Compound & Symmetry & Case & Theory & Remark & Result \\
\hline
Ba3CaRu2O9 & P-3m1 & Hf substituting for Ba (site 1 of 2), 1 in 6 & HSE12s & - & density of states within about 0.4 eV of the Fermi level 0.260 states/eV per atom \\
SnCuHf & I4/mmm, no. 139 & Bi_Sn defect, 1 in 10 & r2SCAN+rVV10 & - & density of states within about 0.4 eV of the Fermi level 0.319 states/eV per atom \\
Ni3Nb2 & C2/m, no. 12 & - & GGA-PBEsol & - & density of states within about 0.4 eV of the Fermi level 0.999 states/eV per atom \\
GaNbTiC & P63mc, no. 186 & Vac_Ga[0] defect, 32-atom cell & HSE & - & density of states within about 0.4 eV of the Fermi level 0.293 states/eV per atom \\
Rh3IrV12 & Fm-3, no. 202 & - & GGA-PBEsol & - & density of states within about 0.4 eV of the Fermi level 0.920 states/eV per atom; energy of mixing from V3Ir and V3Rh in the Pm-3n structure 0.183 meV/atom \\
Nb2ScLuSi2 & P4mm, no. 99 & - & r²SCAN & - & density of states within about 0.4 eV of the Fermi level 0.715 states/eV per atom; energy of mixing from ScNbSi and LuNbSi in the P4/nmm structure 2.954 meV/atom \\
NbTiSr2B8 & Immm, no. 71 & - & AM05 & - & density of states within about 0.4 eV of the Fermi level 0.308 states/eV per atom \\
CoRhSr2Si2 & P-4m2, no. 115 & Pb_Si defect, 12.5% Pb & r²SCAN & - & density of states within about 0.4 eV of the Fermi level 0.526 states/eV per atom \\
Zn2Ni3La & P6/mmm, no. 191 & Zn_La[0] defect, 36-atom cell & MS-B86bl & - & density of states within about 0.4 eV of the Fermi level 0.508 states/eV per atom \\
D019 Ir3W & P63/mmc, no. 194 & Au_Ir defect, 1 in 18 & DFT-LDA & - & density of states within about 0.4 eV of the Fermi level 0.615 states/eV per atom \\
RhMnP & P-62m, no. 189 & Cl_P defect (next to 3 Mn and 6 Rh), 1 in 9 & GGA-PBEsol & - & density of states within about 0.4 eV of the Fermi level 0.507 states/eV per atom; spin polarisation near the Fermi level -32.28 %; net spin moment of the cell 27.17 μB; largest spin moment on one atom 3.206 μB \\
MoTa3 & P4/nmm, no. 129 & Vac_Mo[0] defect, 32-atom cell & r2SCAN+SOC & - & density of states within about 0.4 eV of the Fermi level 1.019 states/eV per atom \\
Ru3Sc3BP2 & P-62m, no. 189 & Cu_Ru defect, 11.1% Cu & OFR2 & - & density of states within about 0.4 eV of the Fermi level 0.355 states/eV per atom \\
UYO4 & I41/amd, no. 141 & Pa_U defect, 1 in 4 & r²SCAN & doubtful & density of states within about 0.4 eV of the Fermi level 0.067 states/eV per atom; spin polarisation near the Fermi level 98.31 % \\
Ga2V3N & P4132, no. 213 & - & r2SCAN+SOC & - & density of states within about 0.4 eV of the Fermi level 0.580 states/eV per atom \\
V3B2 & P4/mbm, no. 127 & Ge_V defect (12-fold site), 1 in 18 & GGA-PBEsol & - & density of states within about 0.4 eV of the Fermi level 0.406 states/eV per atom \\
Heusler Co2MnSi & Fm-3m, no. 225 & Cd_Mn defect, 12.5% Cd & GGA-PBEsol & - & density of states within about 0.4 eV of the Fermi level 0.418 states/eV per atom; spin polarisation near the Fermi level 56.93 %; net spin moment of the cell 35 μB; largest spin moment on one atom 2.921 μB \\
Mg2CeSi2 & P4/mmm & - & r²SCAN & - & density of states within about 0.4 eV of the Fermi level 0.821 states/eV per atom; spin polarisation near the Fermi level 55.91 %; largest spin moment on one atom 0.861 μB \\
CuAl2Se4 & P-42m & neutral Se vacancy, 28-atom cell & HSE & - & density of states within about 0.4 eV of the Fermi level 0.344 states/eV per atom \\
Mo5Ir4Rh & P4/mmm & W substituting for Mo (site 2 of 3), 20% W & HSE & - & density of states within about 0.4 eV of the Fermi level 0.382 states/eV per atom \\
γ-CuTi-type AgTi & - & - & r²SCAN & - & density of states within about 0.4 eV of the Fermi level 0.518 states/eV per atom \\
A15 SnMo3 & - & Au_Mo defect, 1 in 24 & rev-vdW-DF2 & - & density of states within about 0.4 eV of the Fermi level 0.615 states/eV per atom \\
Sn2CuSb3 & Cc, no. 9 & Bi_Sn defect (site 2 of 2), 1 in 12 & GAM & - & density of states within about 0.4 eV of the Fermi level 0.194 states/eV per atom \\
Ni2CoFe3Ge3 & Amm2, no. 38 & - & r2SCAN+rVV10 & - & density of states within about 0.4 eV of the Fermi level 0.636 states/eV per atom; spin polarisation near the Fermi level -52.19 %; largest spin moment on one atom 2.725 μB \\